tetragonal YSc3InN5 (yttrium scandium indium nitride) (I4mm, #107), (110) facet, 4.6 Å film
functional: GGA-PBEsol
mean distance to the nearest neighbour: 2.164 Å
distance between the film's outermost nuclei: 2.431 Å
shortest distance between two atoms: 2.075 Å

rocksalt MgO(110), 10.5 Å film
functional: GGA-PBE
mean distance to the nearest neighbour: 2.067 Å
distance between the film's outermost nuclei: 8.932 Å
shortest distance between two atoms: 2.020 Å

tetragonal intermetallic LiBi(110) (P4/mmm, #123), 14.2 Å film
functional: r²SCAN
mean distance to the nearest neighbour: 3.068 Å
distance between the film's outermost nuclei: 11.58 Å
shortest distance between two atoms: 2.996 Å

tetragonal ordered PbS0.5Se0.5(110) (P4/mmm, #123), 12.0 Å film
functional: r²SCAN
mean distance to the nearest neighbour: 2.772 Å
distance between the film's outermost nuclei: 9.118 Å
shortest distance between two atoms: 2.697 Å

In2AlN3 (indium aluminum nitride), (100)-cut slab, about 10 Å thick (on the ordered crystal's own axes), with Sc for the outermost In
functional: GGA-PBE
mean distance to the nearest neighbour: 1.975 Å
height between the outermost atoms: 8.258 Å
distance from a replaced site to the nearest atom of the rest of the film: 2.017 Å

trigonal ScYAlN3 (scandium yttrium aluminum nitride) (P3m1, #156), (11-20) facet, 6.3 Å film
functional: LDA
mean distance to the nearest neighbour: 1.992 Å
distance between the film's outermost nuclei: 5.197 Å
shortest distance between two atoms: 1.847 Å

In2AlAsSb2 (P3m1), (11-20) surface, 6.7 Å film
functional: GGA-PBE
mean distance to the nearest neighbour: 2.680 Å
distance between the film's outermost nuclei: 5.280 Å
shortest distance between two atoms: 2.649 Å

Cu5Al (P2/m), (001) surface, 6.3 Å film
functional: GGA-PBE
mean distance to the nearest neighbour: 2.566 Å
distance between the film's outermost nuclei: 4.191 Å
shortest distance between two atoms: 2.565 Å

SrBiO2I (Cmcm), (100) surface, 11.7 Å film
functional: r²SCAN
mean distance to the nearest neighbour: 2.449 Å
distance between the film's outermost nuclei: 11.97 Å
shortest distance between two atoms: 2.066 Å

orthorhombic intermetallic TaNbW2Mo2(010) (Amm2, #38), 9.0 Å film
functional: GGA-PBEsol
mean distance to the nearest neighbour: 2.705 Å
distance between the film's outermost nuclei: 6.868 Å
shortest distance between two atoms: 2.664 Å

tetragonal SnO2 (tin oxide) (I4/m, #87), (100) facet, 5.4 Å film
functional: GGA-PBE
mean distance to the nearest neighbour: 2.053 Å
distance between the film's outermost nuclei: 4.867 Å
shortest distance between two atoms: 2.027 Å

KF (Fm-3m), (110) surface, 11.3 Å film
functional: GGA-PBEsol
mean distance to the nearest neighbour: 2.570 Å
distance between the film's outermost nuclei: 9.220 Å
shortest distance between two atoms: 2.543 Å

hexagonal intermetallic Au2AgSn(11-20) (P-6m2, #187), 6.2 Å film
functional: LDA
mean distance to the nearest neighbour: 2.708 Å
distance between the film's outermost nuclei: 4.312 Å
shortest distance between two atoms: 2.686 Å

orthorhombic ordered PtGe0.5Si0.5(100) (Pmn21, #31), 3.6 Å film
functional: GGA-PBEsol
mean distance to the nearest neighbour: 2.430 Å
distance between the film's outermost nuclei: 2.980 Å
shortest distance between two atoms: 2.392 Å

PtGe2, (010) film, about 12 Å thick, with Ti for the outermost Ge
functional: GGA-PBEsol
mean distance to the nearest neighbour: 2.470 Å
height between the outermost atoms: 11.10 Å
distance from a replaced site to the nearest atom of the rest of the film: 2.459 Å

orthorhombic Ta2NbC3 (tantalum niobium carbide) (Immm, #71), (010) facet, 9.0 Å film
functional: GGA-PBE
mean distance to the nearest neighbour: 2.138 Å
distance between the film's outermost nuclei: 6.821 Å
shortest distance between two atoms: 2.048 Å

B1 TiC(001), 8.6 Å film
functional: GGA-PBEsol
mean distance to the nearest neighbour: 2.105 Å
distance between the film's outermost nuclei: 6.509 Å
shortest distance between two atoms: 2.069 Å

Ni9Al2Ge (P-3m1), (0001) surface, 6.1 Å film
functional: GGA-PBEsol
mean distance to the nearest neighbour: 2.451 Å
distance between the film's outermost nuclei: 4.223 Å
shortest distance between two atoms: 2.442 Å

cubic Cu(001) (Fm-3m, #225), 9.1 Å film
functional: GGA-PBE
mean distance to the nearest neighbour: 2.538 Å
distance between the film's outermost nuclei: 7.183 Å
shortest distance between two atoms: 2.530 Å

Hf3TiN2 (Amm2), (010) surface, 7.5 Å film
functional: GGA-PBEsol
mean distance to the nearest neighbour: 2.141 Å
distance between the film's outermost nuclei: 6.509 Å
shortest distance between two atoms: 2.091 Å

tetragonal TaTe4 (tantalum telluride) (P4/mcc, #124), (100) facet, 13.3 Å film
functional: r²SCAN
mean distance to the nearest neighbour: 2.885 Å
distance between the film's outermost nuclei: 10.70 Å
shortest distance between two atoms: 2.852 Å

CdMnSSe (R3m), (11-20) surface, 5.7 Å film
functional: GGA-PBEsol
remark: not the ground state
mean distance to the nearest neighbour: 2.506 Å
distance between the film's outermost nuclei: 4.060 Å
shortest distance between two atoms: 2.384 Å

α-Ti2O3(10-11), 6.3 Å film
functional: GGA-PBEsol
mean distance to the nearest neighbour: 1.892 Å
distance between the film's outermost nuclei: 5.732 Å
shortest distance between two atoms: 1.828 Å

In, (110)-cut slab, about 10 Å thick, with Li for the outermost In
functional: GGA-PBEsol
mean distance to the nearest neighbour: 2.788 Å
height between the outermost atoms: 6.567 Å
distance from a replaced site to the nearest atom of the rest of the film: 2.788 Å

trigonal TaWN2 (tantalum tungsten nitride) (P3m1, #156), (11-20) facet, 4.6 Å film
functional: GGA-PBE
mean distance to the nearest neighbour: 2.006 Å
distance between the film's outermost nuclei: 3.400 Å
shortest distance between two atoms: 1.947 Å

chalcopyrite MgSiN2(110) (I-42d, #122), 8.1 Å film
functional: GGA-PBEsol
mean distance to the nearest neighbour: 1.792 Å
distance between the film's outermost nuclei: 6.918 Å
shortest distance between two atoms: 1.642 Å

α-GeSe, isolated sheet, 2 layers
functional: rev-vdW-DF2
mean distance to the nearest neighbour: 2.558 Å
height between the outermost atoms: 8.145 Å
mean spacing of the layers: 5.553 Å

orthorhombic FeNiB2 (iron nickel boride) (Pmc21, #26), (010) facet, 7.8 Å film
functional: GGA-PBEsol
mean distance to the nearest neighbour: 1.908 Å
distance between the film's outermost nuclei: 6.675 Å
shortest distance between two atoms: 1.693 Å

OsSbS (P21/c), (001) surface, 8.7 Å film
functional: GGA-PBEsol
mean distance to the nearest neighbour: 2.370 Å
distance between the film's outermost nuclei: 6.948 Å
shortest distance between two atoms: 2.250 Å

monoclinic MoNbS2Se2 (Pm, #6), isolated sheet, 1 layer
functional: PBE+D3(BJ)
mean distance to the nearest neighbour: 2.461 Å
height between the outermost atoms: 3.336 Å
lattice constant a: 3.307 Å
lattice constant b: 5.723 Å

Ti2SiGe (P2/m), (110) surface, 6.8 Å film
functional: GGA-PBE
mean distance to the nearest neighbour: 2.590 Å
distance between the film's outermost nuclei: 5.122 Å
shortest distance between two atoms: 2.524 Å

hexagonal GdZnSi (gadolinium zinc silicide) (P-6m2, #187), (11-20) facet, 10.2 Å film
functional: GGA-PBEsol
mean distance to the nearest neighbour: 2.581 Å
distance between the film's outermost nuclei: 8.320 Å
shortest distance between two atoms: 2.340 Å